scalar-relativistic r2SCAN predicts that a free pair of neutral fluorine and thallium atoms (for the lowest-energy unrestricted determinant found) has an expectation value of S² (1.2 Å apart) of 0.00, an expectation value of S² (1.3 Å apart) of 0.00, an expectation value of S² (1.4 Å apart) of 0.00, an expectation value of S² (1.5 Å apart) of 0.00, an expectation value of S² (1.6 Å apart) of 0.00 and an expectation value of S² (1.8 Å apart) of 0.00.

rev-vdW-DF2 predicts that MoI3 adsorbed on Mo/Si-terminated tetragonal MoSi2(110) (remark: this method missed its lab check on binding energies) has a harmonic free energy of adsorption at 10 Pa (200 °C) of -4.30 eV, a harmonic free energy of adsorption at 10 Pa (300 °C) of -4.00 eV and a harmonic free energy of adsorption at 10 Pa (400 °C) of -3.70 eV.

PBEsol ΔSCF on r2SCAN+rVV10 geometries gives an N atom (in a molecule with no bond to the surface; bonded to H and 2 C; donating an H bond to O) of intact adsorbed imidazole on (101)-oriented α-cristobalite SiO₂ with a single-silanol surface concentration of 4.9 × 10¹⁴ cm⁻² (surface coverage 0.61 nm⁻²) (remark: not checked against measurements) a core-level N 1s binding-energy shift (relative to N bonded to H and 2 C in gaseous imidazole) of -0.53 eV.

ωB97M-V//ωB97X-D3(BJ) predicts that the gas-phase dissociative ionization e⁻ + HfF4(thf) → HfF4 + THF⁺ + 2 e⁻ (thf: tetrahydrofuran) (remark: not checked against measurements) has a thermochemical threshold energy at 0 K of 10.29 eV.

r2SCAN with HSE06 band edges gives interstitial N in zinc-blende AlP in F-43m (in the growth that favours it most, with chemical potentials relative to the elements of -1.76 eV for N) (remark: a lower state may be missing; an unsure finite-size correction; not checked against measurements) a formation energy with Fermi level at valence band top (charge -3) of 10.31 eV.

transition-state theory on r2SCAN+rVV10 gives the reaction Mo(NMe2)4 → C8H23MoN4* + H* (by C-H scission; Mo(NMe2)4 = tetrakis(dimethylamido)molybdenum) at a full inhibitor layer of aniline (bound by aniline → C6H6N* + ½ H2; 2.6 per nm²), less one molecule per cell, on bare Mo(110) (1.54 nm² cell, gas at 10 Pa) (remark: not checked against measurements; assumes that the H is carried off; its electronic state is in doubt; with estimated vibrations) a log10 of the net rate per site in s⁻¹, ignoring competing reactions (150 °C) of 0.1, a log10 of the net rate per site in s⁻¹, ignoring competing reactions (250 °C) of -0.9 and a log10 of the net rate per site in s⁻¹, ignoring competing reactions (350 °C) of -1.6.

ωB97X-D3(BJ) predicts that gaseous BMe2(OAc) (name: (acetato)dimethylborane) has a B-C distance (center to ligand) of 1.581 Å, a B-O distance (center to ligand) of 1.628 Å, a C-B-C angle of 122 degrees, a C-B-O angle of 112 degrees and a O-B-O angle of 80 degrees.

ωB97X-D3(BJ) predicts that the silylation channel of the gas-phase SiH(CH₃)₃ + Si₂H₆ reaction leading to CH₃SiH(CH₃)SiH₃ + SiH₃CH₃ has a reaction entropy at 298 K and 1 bar of 14.4 J/(mol K) and a zero-point contribution to the reaction enthalpy of 0.9 kJ/mol.

LAK on r2SCAN geometries gives an O atom (bonded to 3 In and 1 Zn at 2.01 to 2.47 Å) in amorphous indium gallium zinc oxide with an atomic ratio of In:Ga:Zn = 3:1:1 (quenched, defect-free, sample ID 3) (remark: such values missed their lab check; a learned potential made the glass) a quadrupole coupling C_Q of ¹⁷O of -1.84 MHz.

r2SCAN+rVV10 predicts that the reaction SnH4(g) → SnH3* + H* (dissociative adsorption) at the two atoms of one dimer (bare Si and bare Si) on bare Si(001)-2×1 surface (2.36 nm² surface cell) has a length of the new Sn-Si bond in the product of 2.57 Å and a length of the new H-Si bond in the product of 1.49 Å.

r2SCAN+rVV10 gives the reaction Al* + 3 F* + PMe3(g) → Al vacancy + AlF3(PMe3)(g) at a top Al atom (originally bonded to 5 F) on α-AlF₃(01-12) at the pentacoordinated surface site (1.92 nm² surface cell) (remark: not checked against measurements) an overall reaction energy per atom removed of 4.02 eV.

LAK predicts that YGa2 in P6/mmm (r2SCAN structure) (remark: the lattice has imaginary phonons at 295 K in one or more functionals) has a ballistic conductance per area (across the (0001) plane) of 0.421 ×10¹⁵ S/m², a ballistic conductance per area (across the (10-10) plane) of 0.505 ×10¹⁵ S/m², a ballistic conductance per area (across the (11-20) plane) of 0.505 ×10¹⁵ S/m² and a ballistic conductance per area (across the (10-11) plane) of 0.492 ×10¹⁵ S/m².

LAK on r2SCAN geometries gives an In atom (bonded to 6 O; 3.88 Å from the defect) at an O vacancy holding two H (charge +2; as one H on metal and a hydroxyl; the missing O was bonded to 1 Ga and 3 Zn; nearest metals Zn at 1.8 Å, Zn at 1.9 Å, Zn at 2.7 Å, Ga at 3.1 Å and In at 3.4 Å) in amorphous InGaZnO₄ (remark: such values missed their lab check, which had only other elements; a learned potential made the glass; the sign means little, as η is near 1) a quadrupole coupling C_Q of ¹¹⁵In of 156 MHz.

LAK on r2SCAN geometries gives an In atom (neighbours O at 2.03, 2.07, 2.09, 2.21 and 2.28 Å; nearest metal Zn at 2.93 Å; 2.31 Å from the defect) at an O vacancy (charge +1; the missing O was bonded to 1 In and 2 Ga; nearest metals Ga at 1.8 Å, Ga at 2.0 Å, In at 2.3 Å, Ga at 3.4 Å and Zn at 3.6 Å) in amorphous indium gallium zinc oxide with an atomic ratio of In:Ga:Zn = 2:3:1 (remark: not checked against measurements; a learned potential made the glass; the isotropic part lacks core polarization; this form is never the stable one in HSE06) an isotropic ¹¹⁵In hyperfine coupling of 84.0 MHz, a principal ¹¹⁵In hyperfine value (smallest in size) of 78.0 MHz, a principal ¹¹⁵In hyperfine value (middle in size) of 79.0 MHz and a principal ¹¹⁵In hyperfine value (largest in size) of 96.0 MHz.

HSE06-D3(BJ)//r2SCAN+rVV10 predicts that the reaction Ge-H* + SiH2Cl2 → Ge-Cl* + SiH3Cl on Si0.5Ge0.5(100)-(2×1), with one H on each dimer atom (1.22 nm² cell) (remark: not checked against measurements; one random arrangement of the alloy) has a reaction energy (from the separated reactants to the adsorbed products) of -0.24 eV, a reaction energy (from the separated reactants to the separated products) of 0.12 eV and a desorption energy of the gaseous product of 0.35 eV.

scalar-relativistic r2SCAN predicts that a free pair of neutral krypton and bismuth atoms (for the lowest-energy unrestricted determinant found) has an expectation value of S² (0.8 Å apart) of 0.76, an expectation value of S² (0.9 Å apart) of 0.76, an expectation value of S² (1 Å apart) of 0.76, an expectation value of S² (1.1 Å apart) of 0.76, an expectation value of S² (1.2 Å apart) of 0.76 and an expectation value of S² (1.3 Å apart) of 0.76.

harmonic transition-state theory on RPBE//rev-vdW-DF2 gives the reaction CH3C(C)CHC(CH3)CH2O* + O* → CH3C(C)CHC(CH3)CHO* + OH* on Ru(10-11) a log10 of the forward rate constant in s⁻¹ (200 °C, per site at unit coverages) of -0.1, a log10 of the forward rate constant in s⁻¹ (300 °C, per site at unit coverages) of 2.3, a log10 of the forward rate constant in s⁻¹ (400 °C, per site at unit coverages) of 4.0 and a log10 of the backward rate constant in s⁻¹ (300 °C, per site at unit coverages) of 0.4.

RPBE on rescaled rev-vdW-DF2 geometries predicts that one In atom in Cu(100) (substitutional site, top surface layer) (remark: the same calculation in rev-vdW-DF2 missed its lab check on pure metals) has a substitution energy (In taken from gaseous InH3 minus 3/2 H2, Cu returned to solid Cu) of -2.31 eV and a segregation energy (from the like site 5.4 Å deep, negative if this site is favored) of -0.95 eV.

transition-state theory on ωB97M(2)//PBE0-D3(BJ) predicts that the gas-phase reaction SiH2(NHtBu)2 + NH3 → SiH2(NH2)(NHtBu) + tBuNH2 (remark: not checked against measurements; the barrier from the reactants' complex may be much higher) has a log10 of the rate per molecule in s⁻¹ under 100 Pa of the co-reactant (200 °C) of -11.3, a log10 of the rate per molecule in s⁻¹ under 100 Pa of the co-reactant (300 °C) of -9.0 and a log10 of the rate per molecule in s⁻¹ under 100 Pa of the co-reactant (400 °C) of -7.4.

LDA on r2SCAN+rVV10 geometries gives a polar o-phase (Pca21) Hf₀.₅Zr₀.₅O₂ (111) layer between two grounded N-terminated VN (111) contacts (6 cation layers, ordered alloy, rock-salt VN strained to match the film, abrupt interfaces, single domain, polarization referenced to cubic fluorite) (remark: the same calculation in HSE06 missed its lab check; the electrode is strained by up to 6.9%; an electrode reconstructed) an electron barrier (interface that the polarization points away from) of 1.36 eV, an electron barrier (interface that the polarization points toward) of 1.25 eV, a hole barrier (interface that the polarization points away from) of 2.59 eV and a hole barrier (interface that the polarization points toward) of 2.70 eV.

optB88-vdW//rev-vdW-DF2 predicts that the HBr adsorbate on the Si termination of TiSi₂(111) (C54 structure) with an existing bromine adlayer of 8.8 atoms nm⁻² (surface cell area 1.36 nm²) (remark: the same calculation in rev-vdW-DF2 missed its lab check on clean surfaces; the surface itself rearranges; an adsorbed state may be short-lived; the layer has a lower arrangement that the search missed; the search may have missed a lower arrangement of the layer; may include a further rebuilding of the surface; the layer is metastable) has an adsorption energy (negative if bound) of -0.30 eV and a change in adsorption energy from the clean surface (positive if weaker) of -0.01 eV.

r2SCAN-D4/SMD//B3LYP-D4 predicts that the aqueous cleavage of the Si-N bond of Si(OSiH3)(NH2)2-NHSiH3 (a cluster model of silicon oxynitride) by H3PO4 (3 further explicit waters, etchant at 1 mol/L, an alternative to the lowest path found, associative path) (remark: this method missed its lab check; rough, as a constrained structure stands in for a saddle; ωB97M-V's Si-N barriers are far below those from measured etch rates) has a Gibbs energy barrier at 25 °C (largest rise from the reactants or any minimum reached first) of 55.1 kJ/mol.

B2GP-PLYP-D3(BJ)//ωB97X-D3(BJ) predicts that dissociative electron capture by ZrCl₃(NCO) in the gas phase giving ZrCl₃ + NCO⁻ (remark: not checked against measurements) has a thermochemical threshold energy at 0 K of 1.61 eV.

B2GP-PLYP-D3(BJ)//ωB97X-D3(BJ) gives gaseous SiF3(NEt2) (name: (diethylamino)trifluorosilane) (remark: not checked against measurements; the ion is at best metastable; a dipole-bound anion wouldn't show in this basis) an adiabatic electron affinity of -0.88 eV.

HSE06 hybrid DFT predicts that oxygen vacancy (V_O) in amorphous indium gallium zinc oxide with In:Ga:Zn = 2:1:1 (remark: a learned potential made the glass; not checked against measurements; the RPA puts such levels lower in energy) has a standard deviation over samples of the transition level (+2/0, between each charge's most stable site) of 0.14 eV.

HSE06 on r2SCAN geometries predicts that a Ga atom (bonded to 5 O at 1.84 to 2.22 Å) in amorphous indium gallium zinc oxide with an atomic ratio of In:Ga:Zn = 1:2:1 (quenched, defect-free, sample ID 3) (remark: such values missed their lab check; a learned potential made the glass) has a quadrupole coupling C_Q of ⁷¹Ga of 18.5 MHz.

TASK predicts that Ta₂Be in I4/mcm, no. 140 (remark: not checked against measurements) has a ballistic conductance per area (across the (001) plane) of 0.690 ×10¹⁵ S/m², a ballistic conductance per area (across the (100) plane) of 0.534 ×10¹⁵ S/m², a ballistic conductance per area (across the (110) plane) of 0.551 ×10¹⁵ S/m², a ballistic conductance per area (across the (101) plane) of 0.660 ×10¹⁵ S/m², a ballistic conductance per area (across the (111) plane) of 0.640 ×10¹⁵ S/m² and a ballistic conductance per area (mean over all planes) of 0.611 ×10¹⁵ S/m².

rev-vdW-DF2 gives Sc(cyclo[CCHCHCHCH])CpCl adsorbed on Al/Sc-terminated Al3Sc(111) a net Bader charge on the adsorbate of -1.17 e, a work function change on adsorption (one adsorbate per 2.03 nm²) of -0.30 eV and a highest harmonic wavenumber of the adsorbate of 3146 cm-1.

ωB97X-D3(BJ) gives gaseous Mo(CO)(PF3) (name: carbonyl(trifluorophosphine)molybdenum) (remark: a ground state's spin is unsure) a zero-point energy of 0.507 eV, a lowest harmonic wavenumber of 12 cm-1 and a highest harmonic wavenumber of 2003 cm-1.

ωB97X-D3(BJ) gives gaseous SiHFBr⁻ (singlet, anion of: bromofluorosilyl radical) a Si-H distance of 1.541 Å, a Si-F distance of 1.675 Å, a Si-Br distance of 2.427 Å, a Br-Si-F angle of 98 degrees, a Br-Si-H angle of 91 degrees and a F-Si-H angle of 96 degrees.

HSE06 hybrid DFT gives Pd on Y's site in cubic Y2O3 in Ia-3 (on the 8a site with 6 O neighbours at a mean 2.28 Å, with the pure elements as reservoirs) (remark: a hybrid suits this metal reservoir poorly; not checked against measurements) a formation energy with Fermi level at valence band top (charge -3) of 19.84 eV.

r2SCAN+rVV10 with HSE06 band edges predicts that Pb_Sn in tetragonal tin monoxide (remark: this method missed its lab check) has an only stable charge of 0.00 e.